Calculated properties

Formula  Case  Method  Remark  Result
(100) surface of TiN, initially bare, where 1.4 N per nm² are each replaced by 3 F  recoil ejection of Ti from the surface, surface-normal outward recoil, Ti with 4 Ti-N / 1 Ti-F bonds to the surface, 2.04 Å below the topmost atom, lateral cell 0.71 nm², 0 K  RPBE on r2SCAN geometries  not checked against measurements; the free atom's calculated spin isn't the real one's  vertical dissociation energy for removing a neutral titanium atom at fixed geometry 7.91 eV
amorphous HfO2 loaded with 7.5 nm⁻² HCl, starting from the bare surface  recoil ejection of HfCl4 from the surface, outward-normal kick to the whole HfCl4 group incl. shared ligands, 2 Hf-Cl and 2 Cl-Hf bonds to the surface, Hf 2.09 Å below the highest atom, 1.19 nm² cell, 0 K  RPBE on r2SCAN geometries  not checked against measurements; a learned potential made the glass  energy cost of removing a neutral HfCl4 group with both fragment and surface held rigid 2.97 eV
initially adsorbate-free Mo(110) slab with N added at an areal density of 10.7 nm⁻²  recoil ejection of N from the surface, N atom 0.33 Å below the topmost atom, with 3 N-Mo bonds to the surface, recoil along the outward surface normal, 0.84 nm² cell, 0 K  RPBE on r2SCAN geometries  the same calculation in r2SCAN missed its lab check on differences between elements' cohesive energies  vertical dissociation energy for removing a neutral nitrogen atom at fixed geometry 6.80 eV
OH-bearing amorphous Al2O3 in reconstructed form, with OH exchanged for F at 5.4 per nm²  recoil ejection of AlF from the surface, AlF incl. shared ligands, outward surface-normal kick, 3 Al-O, 1 F-Al surface bonds, Al 2.24 Å below the top atom, 1.11 nm² cell, 0 K  RPBE on r2SCAN geometries  not checked against measurements; a learned potential made the glass  energy cost of removing a neutral AlF group with both fragment and surface held rigid 9.51 eV
free monolayer of h-BN  recoil ejection of B from the surface, kick along the outward normal to the B atom, which has 3 B-N bonds to the surface and is outermost, 4.06 nm² cell at 0 K  r²SCAN  not checked against measurements  vertical dissociation energy for removing a neutral boron atom at fixed geometry 16.90 eV
AlN(0001) partially F-terminated, 3 F to every 4 top-layer Al  recoil ejection of AlF from the surface, kick away from the surface along its normal, on AlF as a whole incl. bridging ligands, 3 Al-N, 1 Al-F and 1 F-Al anchoring bonds, Al 1.69 Å below the topmost atom, 1.00 nm² cell, 0 K  HSE06 on r2SCAN geometries  not checked against measurements  energy cost of removing a neutral AlF group with both fragment and surface held rigid 11.74 eV
H-terminated 4H-SiC(0001) with one H bonded to every topmost Si  recoil ejection of C from the surface, C atom 2.10 Å below the topmost atom, with 4 C-Si bonds to the surface, recoil along the outward surface normal, 0.98 nm² cell, 0 K  HSE06 on r2SCAN geometries  not checked against measurements  vertical dissociation energy for removing a neutral carbon atom at fixed geometry 13.40 eV
GaN(0001) terminated by NH2 on 75 % and NH3 on 25 % of the top-layer Ga atoms  recoil ejection of NH3 from the surface, surface-normal impulse toward the vacuum on all of NH3, linked to the slab by 1 N–Ga bond, its N located 0.55 Å below the uppermost atom, 1.05 nm² cell at 0 K  PBEsol on r2SCAN geometries  not checked against measurements  energy cost of removing a neutral NH3 group with both fragment and surface held rigid 2.38 eV
(110)-oriented NiAl with 8.7 × 10¹⁴ chlorine atoms/cm² added to its bare surface  recoil ejection of Cl from the surface, kick along the outward normal to the Cl atom, which has 1 Cl-Ni and 2 Cl-Al bonds to the surface and is outermost, 0.92 nm² cell at 0 K  RPBE on r2SCAN geometries  not checked against measurements  vertical dissociation energy for removing a neutral chlorine atom at fixed geometry 3.03 eV
Si0.5Ge0.5(100)-(2×1), with one H on each dimer atom, then modified (H replaced by Cl: 4.9 per nm²)  recoil ejection of GeCl from the surface, kick along the outward normal to the group GeCl as a whole, which has 2 Ge-Ge and 1 Ge-Si bonds to the surface and whose Ge lies 2.06 Å below the highest atom, 1.22 nm² cell at 0 K  HSE06 on r2SCAN geometries  not checked against measurements  energy cost of removing a neutral GeCl group with both fragment and surface held rigid 5.13 eV
initially bare MgO(100), then modified (O replaced by 2 F: 5.7 per nm²)  recoil ejection of Mg from the surface, kick along the outward normal to the Mg atom, which has 1 Mg-O and 4 Mg-F bonds to the surface and lies 0.16 Å below the highest atom, 1.41 nm² cell at 0 K  HSE06 on r2SCAN geometries  not checked against measurements  vertical dissociation energy for removing a neutral magnesium atom at fixed geometry 12.48 eV
(110)-oriented GaAs with 1.5 × 10¹⁴ chlorine atoms/cm² added to its bare surface  recoil ejection of AsCl from the surface, AsCl recoiling as a unit along the outward normal, bound to the surface by 3 As–Ga bonds, its As initially 1.99 Å below the uppermost atom, 1.35 nm² supercell at 0 K  r2SCAN+rVV10 on r2SCAN geometries  not checked against measurements  energy cost of removing a neutral AsCl group with both fragment and surface held rigid 4.92 eV
bare bixbyite In2O3(111)  recoil ejection of In from the surface, In atom 0.87 Å below the topmost atom, with 5 In-O bonds to the surface, recoil along the outward surface normal, 1.78 nm² cell, 0 K  RPBE on r2SCAN geometries  not checked against measurements  vertical dissociation energy for removing a neutral indium atom at fixed geometry 10.14 eV
initially adsorbate-free W(110) slab with O added at an areal density of 1.2 nm⁻²  recoil ejection of W from the surface, W pushed directly away from the surface along its normal, 10 W-W and 1 W-O bonds holding it, 1.16 Å beneath the uppermost atom, 0.85 nm² cell at 0 K  r²SCAN  this method missed its lab check on differences between elements' cohesive energies; the free atom's calculated spin isn't the real one's  vertical dissociation energy for removing a neutral tungsten atom at fixed geometry 10.30 eV
initially adsorbate-free Al(111) slab with O added at an areal density of 1.2 nm⁻²  recoil ejection of AlO from the surface, kick along the outward normal to the group AlO as a whole with ligands that it shared with its neighbours, which has 9 Al-Al and 2 O-Al bonds to the surface and whose Al lies 0.76 Å below the highest atom, 0.83 nm² cell at 0 K  r2SCAN+rVV10 on r2SCAN geometries  the same calculation in r2SCAN missed its lab check on differences between elements' cohesive energies  energy cost of removing a neutral AlO group with both fragment and surface held rigid 6.90 eV
bare p(2×2) buckled-dimer (100) surface of germanium modified by adding 0.8 oxygen atoms per square nanometer  recoil ejection of GeO from the surface, kick along the outward normal to the group GeO as a whole with ligands that it shared with its neighbours, which has 2 Ge-Ge and 1 O-Ge bonds to the surface and whose Ge lies 0.07 Å below the highest atom, 1.28 nm² cell at 0 K  HSE06 on r2SCAN geometries  the same calculation in r2SCAN missed its lab check on differences between elements' cohesive energies  energy cost of removing a neutral GeO group with both fragment and surface held rigid 4.62 eV